Relaxed structures from a DFT study of interstitial H in amorphous In-W-Zn oxide (In:W:Zn = 3:1:2)

They can include metastable forms and reference structures, such as a clean host or a free molecule. Learned potentials proposed many of the starting structures, and made any amorphous part.

A periodic cell (HIn30O95W10Zn20, charge +1), relaxed in HSE06:
156
Lattice="12.6361 0 0 0 12.6361 0 0 0 12.6361" pbc="T T T"
O 2.981 7.019 0.102
Zn 11.755 0.837 0.266
O 9.59 5.433 0.401
O 1.048 9.128 0.419
W 12.376 10.367 0.398
In 2.571 0.036 0.502
O 10.92 11.68 0.538
O 9.995 1.681 0.609
In 4.838 6.251 0.596
O 4.379 4.196 0.831
Zn 11.607 5.503 1.045
O 3.87 1.552 1.145
O 11.214 8.926 1.074
O 6.154 9.014 1.072
In 8.829 12.274 1.058
O 0.738 1.394 1.181
O 1.157 5.411 1.347
O 6.836 5.866 1.268
In 9.184 8.972 1.305
In 0.972 3.377 1.616
O 6.52 12.12 1.62
O 3.416 9.447 1.915
O 6.218 2.496 1.986
In 5.135 10.621 2.01
W 4.395 2.937 2.098
Zn 2.334 6.9 2.095
O 11.658 3.717 2.271
O 12.63 10.769 2.344
Zn 6.978 4.262 2.42
O 2.326 12.075 2.477
In 10.005 2.403 2.64
O 4.372 6.825 2.615
O 9.114 10.696 2.557
O 11.166 6.356 2.745
Zn 0.546 0.379 2.82
O 8.676 0.838 2.794
In 6.468 7.838 2.777
O 8.533 7.795 2.796
Zn 12.016 8.058 2.76
O 2.73 3.336 2.902
O 8.723 4.148 3.082
In 1.869 10.029 3.154
In 6.688 0.819 3.292
Zn 9.22 6.121 3.303
O 1.278 7.953 3.375
O 5.214 4.228 3.543
O 11.362 0.508 3.563
In 10.857 11.165 3.583
O 6.363 9.759 3.74
O 4.66 1.562 3.868
O 4.571 11.4 3.967
In 11.525 4.789 4.185
O 11.3 9.213 4.211
In 3.047 0.174 4.318
O 1.335 1.369 4.34
Zn 8.147 10.488 4.294
O 0.872 4.982 4.598
In 4.697 6.037 4.573
O 6.539 6.936 4.633
O 10.57 2.923 4.715
O 1.862 11.045 4.947
O 6.992 12.032 4.903
In 1.862 3.226 4.974
O 7.341 2.258 5.108
O 9.778 5.527 5.105
Zn 1.247 6.849 5.111
Zn 8.765 3.723 5.172
H 0.235 12.057 5.154
In 5.407 3.006 5.328
W 5.461 10.513 5.378
O 9.734 10.635 5.486
In 11.418 1.309 5.602
O 4.278 9.204 5.576
O 3.101 6.599 5.838
O 12.289 12.081 5.935
O 12.22 7.708 6.047
W 10.855 8.864 6.016
O 3.509 3.22 6.149
O 5.564 4.91 6.246
Zn 7.338 7.664 6.191
O 6.911 9.629 6.24
O 9.376 7.929 6.342
In 7.62 0.625 6.438
O 0.35 2.519 6.565
O 2.755 0.343 6.657
O 4.948 11.679 6.653
O 9.707 0.87 6.89
O 11.826 4.909 6.938
In 1.331 11.264 6.943
Zn 9.983 5.618 7.019
O 5.667 1.489 7.169
O 8.664 4.066 7.241
In 3.48 8.253 7.262
Zn 9.791 11.479 7.41
In 3.829 4.91 7.502
O 11.164 9.862 7.474
W 4.119 0.751 7.742
Zn 6.98 4.913 7.66
O 1.763 4.587 7.775
O 1.97 9.504 7.789
W 0.177 3.8 7.857
O 7.071 6.909 8.044
O 7.743 11.77 7.96
Zn 9.432 2.541 8.233
Zn 6.995 9.922 8.222
O 5.155 9.162 8.484
O 3.741 6.706 8.578
O 3.387 2.158 8.66
O 11.362 2.701 8.662
O 10.383 6.483 8.724
O 0.573 11.622 8.849
O 5.502 4.577 8.902
O 4.207 12.307 9.109
Zn 8.63 7.236 9.217
O 1.044 2.763 9.524
O 0.29 7.696 9.519
O 12.269 4.831 9.63
In 5.461 7.167 9.571
In 0.913 9.732 9.636
O 9.935 11.635 9.566
O 8.325 1.876 9.684
O 8.086 9.076 9.726
Zn 11.766 12.278 9.831
In 7.966 12.475 9.933
In 4.484 10.417 10.032
W 11.651 6.667 10.132
W 2.799 2.653 10.46
O 8.325 5.782 10.534
W 11.934 3.042 10.617
In 9.881 9.841 10.658
O 2.624 9.898 10.706
O 6.356 11.209 10.697
In 5.873 4.005 10.785
O 10.489 7.834 10.841
O 11.769 1.23 10.917
O 4.569 2.446 10.901
O 10.306 3.603 10.994
O 2.623 4.307 11.08
O 11.929 10.174 11.1
O 5.034 8.638 11.16
O 5.855 6.029 11.397
O 2.23 1.371 11.471
In 8.751 2.355 11.721
In 6.907 9.334 11.743
O 12.265 6.175 11.806
O 7.772 0.486 11.985
O 0.183 3.492 12.078
O 7.416 3.884 12.141
Zn 1.605 5.7 12.101
W 8.067 5.837 12.297
O 8.135 7.656 12.421
O 8.697 10.309 12.356
Zn 5.94 12.39 12.371
In 3.169 9.117 12.52
O 0.871 11.68 12.518
O 4.22 11.421 12.625

A periodic cell (HIn30O95W10Zn20, charge +1), relaxed in r2SCAN:
156
Lattice="12.6361 0 0 0 12.6361 0 0 0 12.6361" pbc="T T T"
O 2.926 6.934 0.079
Zn 11.72 1.002 0.346
O 9.501 5.391 0.437
W 12.299 10.415 0.403
In 2.612 0.055 0.458
O 11.026 11.772 0.488
O 9.947 1.688 0.646
In 4.811 6.272 0.568
O 0.873 8.867 0.655
O 4.37 4.213 0.839
O 11.095 8.996 0.888
Zn 11.441 5.296 0.952
O 0.78 1.343 1.147
O 3.922 1.551 1.137
In 8.794 12.317 1.079
O 6.527 9.17 1.154
O 6.799 5.953 1.316
In 9.065 9.049 1.307
O 1.215 5.391 1.414
In 1.009 3.346 1.637
O 6.5 12.18 1.6
O 3.471 9.507 1.765
Zn 12.381 7.754 1.927
O 6.246 2.532 2.029
In 5.209 10.61 1.984
W 4.423 2.946 2.112
O 11.649 3.681 2.203
Zn 2.387 6.777 2.192
O 12.607 10.802 2.327
O 2.361 12.096 2.439
Zn 6.977 4.326 2.471
O 11.242 6.383 2.598
O 4.36 6.87 2.624
O 9.236 10.76 2.581
In 9.984 2.382 2.704
Zn 0.552 0.303 2.794
O 8.637 0.841 2.837
In 6.517 7.788 2.781
O 2.733 3.286 2.932
O 8.598 7.85 2.871
O 8.738 4.18 3.091
In 1.907 10.023 3.054
Zn 9.291 6.159 3.259
In 6.658 0.819 3.353
O 1.261 7.956 3.386
O 11.346 0.524 3.45
O 5.208 4.264 3.565
O 6.359 9.72 3.757
In 10.964 11.156 3.768
O 4.645 1.573 3.904
O 4.585 11.4 3.93
In 11.573 4.828 4.121
H 12.447 8.736 4.179
Zn 8.14 10.435 4.205
In 3.024 0.168 4.322
O 1.203 1.367 4.364
O 11.633 9.235 4.388
O 0.913 5 4.577
In 4.679 6.075 4.618
O 10.646 2.943 4.721
O 6.548 6.943 4.67
O 1.834 11.048 4.846
O 7.04 11.983 4.915
In 1.875 3.223 4.993
O 9.853 5.569 5.044
O 7.365 2.271 5.118
Zn 8.813 3.746 5.181
Zn 1.222 6.849 5.185
In 5.429 3.031 5.377
O 9.717 10.24 5.38
W 5.452 10.497 5.38
In 11.648 1.307 5.473
O 4.254 9.185 5.565
O 3.07 6.625 5.884
O 12.129 7.587 6.088
O 11.818 11.97 6.085
O 3.51 3.257 6.168
W 10.76 8.781 6.168
O 5.565 4.957 6.274
Zn 7.263 7.67 6.273
O 6.854 9.622 6.316
In 7.661 0.61 6.462
O 2.676 0.365 6.6
O 0.422 2.526 6.624
O 9.313 7.768 6.552
O 4.881 11.695 6.614
In 1.088 11.323 6.735
O 9.706 0.99 6.903
O 11.783 4.896 6.95
Zn 9.98 5.692 6.99
O 5.621 1.488 7.124
O 8.667 4.15 7.213
In 3.438 8.341 7.318
In 3.821 4.949 7.539
Zn 10.409 11.819 7.51
O 1.791 9.521 7.583
W 4.076 0.718 7.689
Zn 6.964 4.928 7.703
O 11.138 9.686 7.656
O 1.746 4.67 7.798
W 0.18 3.833 7.887
O 7.563 11.873 8.024
O 6.993 6.919 8.116
Zn 9.441 2.593 8.182
Zn 6.9 10.058 8.29
O 3.38 2.161 8.637
O 3.738 6.759 8.613
O 5.074 9.277 8.607
O 11.349 2.745 8.729
O 0.483 11.669 8.74
O 10.382 6.462 8.786
O 5.472 4.46 8.877
O 4.136 12.293 9.083
Zn 8.613 7.252 9.191
O 1.053 2.767 9.532
In 0.849 9.744 9.463
O 9.996 11.742 9.509
In 5.418 7.315 9.64
O 0.309 7.68 9.557
O 8.345 2.002 9.689
O 12.316 4.859 9.679
O 8.081 9.093 9.714
In 7.985 12.58 9.908
Zn 11.866 12.267 10.004
W 11.639 6.683 10.184
In 4.43 10.544 10.265
W 2.83 2.599 10.436
O 8.348 5.769 10.514
W 11.969 3.069 10.641
O 2.55 9.716 10.593
In 9.889 9.899 10.57
O 6.417 11.247 10.68
In 5.827 3.98 10.783
O 4.59 2.341 10.94
O 10.512 7.907 10.868
O 11.808 1.254 10.995
O 11.946 10.3 11.04
O 10.362 3.652 11.117
O 2.695 4.275 11.06
O 5.028 8.673 11.322
O 2.189 1.292 11.407
O 5.875 6.038 11.387
In 8.738 2.437 11.735
In 6.953 9.419 11.708
O 12.215 6.15 11.89
O 7.758 0.57 11.981
O 0.283 3.53 12.101
Zn 1.569 5.575 12.124
O 7.347 3.915 12.183
W 8.015 5.867 12.264
O 8.759 10.432 12.317
Zn 5.941 12.514 12.329
O 8.151 7.683 12.371
O 4.248 11.541 12.362
In 2.872 9.011 12.477
O 1.144 11.322 12.541

A periodic cell (HIn30O95W10Zn20, charge +1), relaxed in HSE06:
156
Lattice="12.6361 0 0 0 12.6361 0 0 0 12.6361" pbc="T T T"
O 2.945 6.941 0.092
Zn 11.722 0.981 0.329
O 9.476 5.386 0.414
W 12.32 10.406 0.367
In 2.616 0.056 0.466
O 11.026 11.744 0.503
O 9.95 1.681 0.648
In 4.807 6.218 0.565
O 0.879 8.896 0.596
O 4.335 4.195 0.888
Zn 11.426 5.289 0.941
O 11.109 9.006 0.935
In 8.792 12.306 1.07
O 0.769 1.352 1.157
O 3.916 1.547 1.153
O 6.494 9.161 1.152
O 6.788 5.919 1.293
In 9.078 9.019 1.284
O 1.229 5.377 1.406
In 1.001 3.347 1.619
O 6.481 12.175 1.618
O 3.462 9.543 1.77
O 6.222 2.521 2.047
Zn 12.363 7.79 1.968
In 5.22 10.599 2.022
W 4.401 2.925 2.139
O 11.646 3.666 2.197
Zn 2.395 6.778 2.183
O 0.005 10.784 2.302
O 2.368 12.112 2.45
Zn 6.97 4.305 2.473
O 9.195 10.737 2.543
O 11.247 6.362 2.587
O 4.377 6.864 2.612
In 9.977 2.372 2.698
Zn 0.56 0.304 2.794
O 8.637 0.832 2.816
In 6.514 7.794 2.773
O 8.585 7.813 2.821
O 2.708 3.255 2.937
O 8.734 4.152 3.097
In 1.911 10.047 3.067
Zn 9.303 6.144 3.265
In 6.666 0.829 3.356
O 1.266 7.971 3.358
O 11.358 0.461 3.473
O 5.186 4.254 3.571
In 10.95 11.103 3.636
O 6.356 9.722 3.763
O 4.627 1.566 3.91
O 4.572 11.388 3.95
In 11.578 4.798 4.09
H 12.512 8.775 4.197
Zn 8.133 10.459 4.207
In 3.016 0.162 4.337
O 1.197 1.371 4.388
O 11.705 9.281 4.397
O 0.899 4.988 4.578
In 4.689 6.079 4.605
O 10.668 2.9 4.7
O 6.541 6.958 4.656
O 1.817 11.059 4.862
O 7.025 11.994 4.915
In 1.876 3.229 4.994
O 9.886 5.534 5.032
O 7.329 2.257 5.119
Zn 8.834 3.71 5.19
Zn 1.218 6.837 5.18
O 9.759 10.246 5.306
In 11.725 1.299 5.439
In 5.411 3.031 5.373
W 5.454 10.508 5.391
O 4.275 9.196 5.59
O 3.08 6.636 5.861
O 12.131 7.609 6.061
W 10.776 8.804 6.135
O 3.503 3.277 6.163
O 5.557 4.958 6.247
O 11.858 12.069 6.248
Zn 7.276 7.694 6.255
O 6.865 9.646 6.309
In 7.618 0.605 6.479
O 9.335 7.787 6.495
O 2.69 0.351 6.613
O 0.43 2.571 6.624
O 4.893 11.695 6.615
In 1.095 11.318 6.771
O 9.618 1.013 6.936
O 11.821 4.93 6.99
Zn 10.002 5.694 6.975
O 5.594 1.488 7.137
O 8.671 4.162 7.203
In 3.445 8.343 7.313
In 3.826 4.965 7.516
Zn 10.392 11.909 7.546
O 1.805 9.51 7.592
O 11.132 9.69 7.616
W 4.066 0.719 7.711
Zn 6.964 4.955 7.663
O 1.765 4.67 7.835
W 0.198 3.848 7.903
O 6.992 6.937 8.108
O 7.53 11.885 8.054
Zn 9.424 2.602 8.202
Zn 6.893 10.062 8.298
O 3.765 6.764 8.587
O 5.067 9.282 8.616
O 3.351 2.133 8.651
O 11.359 2.762 8.724
O 5.479 4.448 8.832
O 10.378 6.467 8.793
O 0.551 11.632 8.804
O 4.15 12.279 9.078
Zn 8.606 7.254 9.196
O 1.046 2.779 9.543
In 0.894 9.716 9.482
O 9.997 11.74 9.534
In 5.418 7.328 9.635
O 0.296 7.679 9.562
O 8.321 1.999 9.718
O 12.301 4.862 9.692
O 8.082 9.097 9.724
In 7.981 12.58 9.92
Zn 11.89 12.247 10.009
W 11.63 6.687 10.179
In 4.438 10.547 10.275
W 2.823 2.632 10.447
O 8.316 5.764 10.515
W 11.954 3.065 10.635
O 2.57 9.711 10.626
In 9.88 9.895 10.571
In 5.886 3.98 10.711
O 6.42 11.243 10.707
O 4.581 2.41 10.908
O 10.512 7.908 10.861
O 11.807 1.255 10.978
O 10.348 3.626 11.099
O 2.66 4.292 11.064
O 11.939 10.27 11.052
O 5.043 8.671 11.307
O 2.211 1.352 11.446
O 5.854 6.018 11.375
In 6.951 9.413 11.717
In 8.735 2.421 11.751
O 12.199 6.159 11.878
O 7.775 0.547 11.994
O 0.241 3.524 12.096
Zn 1.557 5.607 12.125
O 7.344 3.9 12.154
W 7.993 5.856 12.259
O 8.761 10.399 12.316
O 4.226 11.553 12.34
Zn 5.942 12.491 12.349
O 8.126 7.663 12.372
In 2.912 9.003 12.492
O 1.102 11.392 12.526

A periodic cell (HIn30O95W10Zn20, charge +1), relaxed in r2SCAN:
156
Lattice="12.6361 0 0 0 12.6361 0 0 0 12.6361" pbc="T T T"
Zn 11.812 0.782 0.126
O 2.951 6.942 0.119
O 9.604 5.388 0.417
W 12.386 10.296 0.361
In 2.601 0.01 0.474
O 11.005 11.662 0.544
O 10.074 1.661 0.596
In 4.831 6.195 0.569
O 1.07 9.046 0.644
O 4.342 4.159 0.828
O 3.939 1.489 1.119
Zn 11.612 5.489 1.056
O 11.202 8.929 1.135
In 8.904 12.268 1.055
O 0.707 1.288 1.221
O 6.538 9.161 1.157
O 1.151 5.348 1.337
O 6.834 5.904 1.292
In 9.132 9.001 1.316
In 0.94 3.3 1.582
O 6.524 12.184 1.616
O 3.537 9.517 1.865
O 6.245 2.512 2.004
W 4.406 2.891 2.093
Zn 2.298 6.819 2.095
In 5.284 10.597 2.06
O 11.664 3.716 2.3
O 0.021 10.803 2.377
Zn 6.941 4.303 2.456
O 2.401 12.081 2.484
In 10.007 2.453 2.623
O 4.4 6.862 2.597
O 9.147 10.715 2.603
Zn 12.062 8.034 2.735
Zn 0.532 0.183 2.82
O 8.767 0.826 2.815
O 11.198 6.34 2.754
In 6.535 7.786 2.774
O 8.605 7.795 2.848
O 2.699 3.239 2.882
O 8.703 4.157 3.063
In 1.903 10.021 3.116
In 6.761 0.852 3.32
Zn 9.243 6.097 3.268
O 1.338 7.945 3.381
O 5.163 4.244 3.539
In 10.919 11.104 3.633
O 6.433 9.71 3.811
O 11.518 0.4 3.877
O 4.667 1.533 3.879
O 4.561 11.271 3.98
O 11.36 9.141 4.234
O 1.437 1.405 4.343
In 11.527 4.808 4.254
In 3.138 0.082 4.356
Zn 8.206 10.488 4.359
O 0.903 5.053 4.505
In 4.701 6.098 4.589
O 10.536 2.93 4.723
O 6.59 6.921 4.662
In 1.945 3.385 4.94
O 1.647 11.129 4.913
O 6.999 12.007 4.898
O 7.307 2.268 5.061
O 9.732 5.544 5.096
Zn 1.294 6.881 5.128
H 1.027 1.106 5.165
Zn 8.729 3.731 5.179
In 5.395 3.032 5.335
W 5.491 10.44 5.427
O 4.304 9.121 5.626
O 9.803 10.597 5.567
In 11.195 1.315 5.781
O 3.096 6.577 5.887
O 12.189 7.458 5.962
W 10.938 8.745 6.025
O 3.504 3.203 6.183
O 5.536 4.949 6.24
Zn 7.376 7.655 6.231
O 6.928 9.606 6.33
In 7.453 0.621 6.488
O 0.409 2.527 6.453
O 9.395 7.929 6.485
O 2.697 0.336 6.592
O 4.935 11.673 6.637
O 11.756 4.836 6.862
In 0.969 11.241 6.876
O 9.418 1.066 6.955
Zn 9.948 5.656 7.005
O 11.815 12.441 7.026
O 5.59 1.515 7.156
O 8.615 4.136 7.229
Zn 9.89 11.621 7.332
In 3.444 8.295 7.359
O 11.566 9.725 7.376
In 3.807 4.935 7.525
O 1.818 9.456 7.647
W 4.04 0.727 7.719
O 1.72 4.614 7.729
Zn 6.939 4.966 7.651
W 0.156 3.759 7.795
O 7.693 11.768 7.986
O 7.03 6.933 8.092
Zn 9.324 2.636 8.27
Zn 6.946 9.97 8.316
O 3.332 2.146 8.647
O 11.33 2.635 8.572
O 3.738 6.712 8.643
O 5.11 9.226 8.622
O 10.364 6.455 8.713
O 5.482 4.462 8.845
O 0.819 11.663 8.957
O 4.154 12.285 9.093
Zn 8.624 7.231 9.227
Zn 11.836 12.629 9.158
O 10.029 11.668 9.438
O 1.017 2.74 9.478
O 0.285 7.645 9.5
O 12.245 4.793 9.587
In 0.912 9.711 9.571
O 8.211 1.975 9.729
In 5.437 7.254 9.653
O 8.121 9.081 9.733
In 8.034 12.517 9.909
W 11.63 6.638 10.126
In 4.454 10.521 10.238
W 2.791 2.653 10.454
O 8.346 5.731 10.52
W 11.927 3.023 10.579
In 9.957 9.898 10.583
In 5.971 3.936 10.706
O 2.623 9.651 10.659
O 6.44 11.225 10.681
O 11.745 1.193 10.782
O 10.467 7.828 10.816
O 4.553 2.446 10.908
O 10.283 3.605 10.926
O 2.584 4.328 11.032
O 11.993 9.972 11.159
O 5.078 8.644 11.333
O 5.871 5.98 11.376
O 2.174 1.412 11.511
In 6.999 9.378 11.714
In 8.775 2.373 11.762
O 12.248 6.129 11.816
O 7.826 0.485 11.998
O 0.149 3.421 12.084
Zn 1.569 5.659 12.085
O 7.401 3.873 12.197
W 8.083 5.823 12.29
O 8.807 10.355 12.32
O 4.235 11.49 12.35
O 8.178 7.639 12.391
Zn 5.98 12.426 12.352
In 3.108 9.035 12.538
O 0.968 11.554 12.5

A periodic cell (HIn30O95W10Zn20, charge +1), relaxed in HSE06:
156
Lattice="12.6361 0 0 0 12.6361 0 0 0 12.6361" pbc="T T T"
Zn 11.806 0.798 0.12
O 2.962 6.944 0.131
O 9.575 5.382 0.397
W 12.392 10.303 0.36
In 2.604 0.006 0.484
O 10.059 1.682 0.584
In 4.828 6.184 0.589
O 1.06 9.051 0.61
O 11.011 11.67 0.55
O 4.332 4.161 0.867
Zn 11.601 5.473 1.034
O 3.898 1.514 1.141
O 11.203 8.947 1.131
In 8.922 12.28 1.051
O 0.696 1.298 1.233
O 6.507 9.16 1.162
O 1.156 5.331 1.326
O 6.825 5.882 1.273
In 9.145 9.005 1.319
In 0.933 3.297 1.575
O 6.497 12.185 1.635
O 3.52 9.558 1.851
O 6.215 2.509 2.016
W 4.384 2.89 2.12
Zn 2.294 6.811 2.09
In 5.285 10.594 2.083
O 11.656 3.709 2.281
O 0.028 10.787 2.374
Zn 6.925 4.295 2.454
O 2.394 12.089 2.496
In 9.974 2.484 2.594
O 4.424 6.871 2.602
O 9.152 10.726 2.592
O 11.202 6.33 2.732
Zn 12.068 8.025 2.719
Zn 0.532 0.191 2.832
O 8.754 0.848 2.786
In 6.533 7.8 2.779
O 8.591 7.785 2.814
O 2.679 3.243 2.895
O 8.688 4.162 3.07
In 1.9 10.029 3.123
In 6.758 0.859 3.317
Zn 9.255 6.105 3.278
O 1.345 7.95 3.366
O 5.146 4.245 3.55
In 10.926 11.084 3.612
O 6.432 9.718 3.818
O 11.533 0.352 3.905
O 4.649 1.541 3.88
O 4.558 11.268 3.998
In 11.532 4.789 4.216
O 11.328 9.123 4.205
Zn 8.207 10.513 4.35
In 3.136 0.074 4.36
O 1.447 1.399 4.38
O 0.89 5.035 4.519
In 4.717 6.099 4.593
O 10.546 2.911 4.691
O 6.586 6.939 4.661
In 1.942 3.38 4.947
O 1.65 11.11 4.928
O 6.995 12.019 4.896
O 7.285 2.262 5.065
O 9.774 5.528 5.087
Zn 1.3 6.87 5.118
H 1.054 1.109 5.209
Zn 8.746 3.716 5.181
In 5.385 3.033 5.337
W 5.502 10.448 5.436
O 9.81 10.585 5.551
O 4.324 9.14 5.653
In 11.199 1.307 5.765
O 3.113 6.593 5.873
O 12.187 7.478 5.933
W 10.935 8.747 5.996
O 3.505 3.239 6.176
O 5.545 4.946 6.234
Zn 7.371 7.667 6.241
O 6.932 9.62 6.332
In 7.444 0.622 6.489
O 0.402 2.544 6.461
O 9.41 7.93 6.478
O 2.734 0.327 6.585
O 4.962 11.671 6.64
O 9.414 1.067 6.917
O 11.794 4.858 6.9
In 0.931 11.195 6.873
Zn 9.971 5.639 7.003
O 11.815 12.451 7.028
O 5.583 1.504 7.163
O 8.62 4.136 7.223
O 11.589 9.733 7.314
Zn 9.893 11.63 7.317
In 3.45 8.304 7.362
In 3.822 4.949 7.517
W 4.048 0.71 7.727
O 1.741 4.602 7.75
Zn 6.938 4.967 7.661
O 1.823 9.44 7.662
W 0.177 3.765 7.806
O 7.702 11.783 7.987
O 7.027 6.937 8.103
Zn 9.333 2.624 8.257
Zn 6.947 9.985 8.33
O 11.342 2.66 8.576
O 3.771 6.722 8.624
O 5.111 9.238 8.64
O 3.317 2.101 8.657
O 10.37 6.449 8.726
O 5.476 4.436 8.837
O 0.801 11.624 8.941
O 4.164 12.255 9.079
Zn 8.627 7.24 9.23
Zn 11.836 12.61 9.165
O 10.027 11.637 9.443
O 1.016 2.743 9.481
O 0.28 7.651 9.51
O 12.252 4.795 9.597
In 0.941 9.703 9.589
O 8.263 1.925 9.723
In 5.438 7.286 9.656
O 8.129 9.086 9.75
In 8.052 12.494 9.915
W 11.633 6.642 10.124
In 4.466 10.53 10.261
W 2.778 2.642 10.453
O 8.318 5.749 10.527
W 11.915 3.029 10.57
In 9.958 9.891 10.603
In 5.915 3.97 10.716
O 2.639 9.655 10.679
O 6.457 11.218 10.691
O 11.745 1.206 10.766
O 10.484 7.83 10.813
O 4.536 2.458 10.897
O 10.282 3.597 10.925
O 2.577 4.308 11.032
O 11.994 9.985 11.17
O 5.088 8.659 11.334
O 5.838 5.994 11.377
O 2.179 1.411 11.512
In 8.76 2.37 11.742
In 7.003 9.377 11.731
O 12.245 6.128 11.802
O 7.843 0.473 12.004
O 0.132 3.411 12.071
Zn 1.574 5.657 12.08
O 7.387 3.872 12.151
W 8.063 5.824 12.286
O 8.81 10.339 12.331
O 4.231 11.526 12.329
O 8.164 7.631 12.404
Zn 5.99 12.427 12.362
In 3.112 9.025 12.545
O 0.964 11.562 12.524

A periodic cell (HIn30O95W10Zn20, charge -1), relaxed in r2SCAN:
156
Lattice="12.6361 0 0 0 12.6361 0 0 0 12.6361" pbc="T T T"
O 1.121 9.057 0.021
O 0.689 11.746 0.017
O 3.061 7.05 0.058
O 4.153 11.355 0.293
O 9.653 5.627 0.425
In 4.865 6.092 0.383
W 12.4 10.124 0.382
Zn 11.862 0.708 0.47
In 2.482 0.002 0.564
O 11.094 8.858 0.633
O 10.069 1.584 0.68
O 4.388 4.086 0.845
O 5.985 8.983 0.911
O 10.962 11.62 0.964
In 8.804 12.176 1.019
O 3.957 1.39 1.148
Zn 11.63 5.748 1.141
In 9.115 8.915 1.115
O 6.854 5.83 1.217
O 0.826 1.539 1.263
O 1.156 5.606 1.441
In 0.986 3.559 1.699
O 6.567 11.983 1.659
O 6.31 2.343 1.888
O 3.297 9.247 1.931
W 4.467 2.81 2.082
Zn 2.541 7.136 2.091
In 5.068 10.532 2.091
Zn 7.108 4.131 2.248
O 11.615 3.796 2.274
O 0.059 10.108 2.312
O 4.506 6.693 2.526
O 9.076 10.514 2.541
In 6.451 7.73 2.597
O 8.519 7.727 2.623
O 2.198 12.071 2.599
In 10.061 2.322 2.705
O 8.784 0.673 2.837
Zn 0.673 0.601 2.93
O 2.807 3.248 2.918
O 11.166 6.521 2.888
O 8.779 4.085 3.12
In 10.951 11.126 3.201
In 6.762 0.74 3.281
Zn 12.144 8.071 3.336
In 1.978 9.996 3.341
Zn 9.135 6.152 3.428
O 5.398 4.001 3.482
O 11.511 0.42 3.557
O 1.436 7.884 3.568
O 6.245 9.581 3.671
O 4.675 1.403 3.865
O 4.304 11.094 4.034
Zn 7.958 10.482 4.107
In 11.467 4.771 4.206
In 4.962 5.821 4.444
In 3.014 0.108 4.499
O 1.312 1.49 4.546
O 0.805 4.916 4.53
O 6.772 6.795 4.508
O 11.302 9.416 4.498
O 10.677 2.81 4.772
O 6.821 11.926 4.861
In 2.109 3.401 5.024
O 7.47 2.091 5.069
Zn 1.638 6.589 5.138
O 1.713 11.059 5.071
O 9.742 5.502 5.172
In 5.532 2.8 5.314
Zn 8.841 3.575 5.258
O 3.208 5.37 5.392
W 5.322 10.221 5.441
O 9.432 10.928 5.444
In 11.842 1.263 5.535
O 4.294 8.782 5.643
Zn 7.377 7.629 6.112
O 6.971 9.566 6.145
O 5.753 4.696 6.162
O 9.456 8.167 6.236
W 10.425 9.632 6.233
O 3.654 2.771 6.311
H 0.199 8.748 6.266
In 7.687 0.392 6.413
O 11.807 12.126 6.538
O 2.675 0.309 6.734
O 4.809 11.382 6.659
O 0.469 2.554 6.75
O 12.319 9.31 6.87
O 11.909 4.973 6.958
In 2.66 8.039 7.037
In 1.045 11.242 7.006
O 9.51 1.109 7.147
O 5.675 1.333 7.112
Zn 10.053 5.62 7.076
O 8.768 4.089 7.271
In 3.949 4.777 7.413
Zn 7.09 4.944 7.548
W 3.995 1.021 7.721
O 1.851 4.626 7.834
O 7.237 6.89 7.931
Zn 10.367 12.203 7.925
W 0.237 3.871 7.958
O 10.205 10.165 7.985
O 2.381 9.857 8.102
O 7.544 11.844 8.122
O 3.817 6.72 8.204
Zn 7.132 9.966 8.151
Zn 9.385 2.628 8.391
O 5.426 9.132 8.409
O 10.465 6.623 8.664
O 3.4 2.435 8.755
O 11.375 2.804 8.807
O 5.606 4.655 8.807
O 0.432 11.666 8.98
O 4.151 12.537 9.071
Zn 8.682 7.266 9.225
In 5.457 7.17 9.361
In 4.316 10.409 9.532
O 0.395 7.844 9.561
O 1.085 2.894 9.672
O 12.288 4.979 9.707
O 8.058 9.086 9.722
O 7.959 2.244 9.846
In 1.025 9.87 9.804
O 9.866 12.119 9.91
In 7.708 0.032 9.99
W 11.707 6.811 10.138
Zn 11.863 12.294 10.276
In 9.822 10.021 10.416
In 6.356 3.839 10.492
O 8.459 5.702 10.473
W 2.917 2.802 10.602
W 12.002 3.115 10.742
O 10.477 7.978 10.75
O 6.13 11.313 10.733
O 2.716 10.293 10.842
O 4.695 2.639 10.947
O 4.934 8.617 10.964
O 10.322 3.599 11.104
O 11.83 10.371 11.086
O 11.934 1.336 11.164
O 2.666 4.449 11.232
O 5.982 5.935 11.245
O 2.348 1.466 11.574
In 6.786 9.408 11.577
In 8.815 2.348 11.878
O 12.262 6.385 11.86
O 7.682 0.557 12.058
O 0.228 3.722 12.178
Zn 1.563 5.834 12.178
W 8.114 5.861 12.239
O 7.519 3.918 12.258
O 8.018 7.689 12.28
O 8.637 10.374 12.262
In 3.424 9.172 12.443
Zn 5.84 12.326 12.467
